Calculated properties

| formula | symmetry | system | method | result |
|---|---|---|---|---|
| LaTiC | Pmmn, No. 59 | keeping the LaScC lattice | PBEsol | electron-phonon coupling constant λ 0.586; electrons' mean free path at 300 K 2.461 nm |
| SrGa<sub>3</sub>Al<sub>4</sub> | P4/mmm, No. 123 | - | N12 | density of states within about 0.2 eV of the Fermi level 0.238 states/eV per atom |